First-principles data

Crystal, Symmetry, Method, Result
hexagonal FrZn₃F₉, "P6/mmm, hexagonal", r2SCAN, principal EFG component Vzz at the Fr site 13.4 ×10²¹ V/m²; EFG asymmetry parameter η at the Fr site 0.00; principal EFG component Vzz at the Zn site 1.47 ×10²¹ V/m²; EFG asymmetry parameter η at the Zn site 0.68; magnitude of the Zn quadrupole coupling constant 4.35 MHz; highest NQR transition frequency for Zn 1.21 MHz
tetragonal YFeRuP₂, "I4̄m2, tetragonal", r2SCAN, magnitude of the Ru quadrupole coupling constant 13.0 MHz; highest NQR transition frequency for Ru 3.90 MHz; principal EFG component Vzz at the P site 4.71 ×10²¹ V/m²; EFG asymmetry parameter η at the P site 0.12
PuOsB4, Cmmm, r2SCAN, Pu-projected spin moment magnitude from a calculation with spin-orbit coupling 4.04 Bohr magnetons
tetragonal Sr₂NiZn₇, "P4̄m2, tetragonal", r2SCAN, calculated density 5.91 g/cm³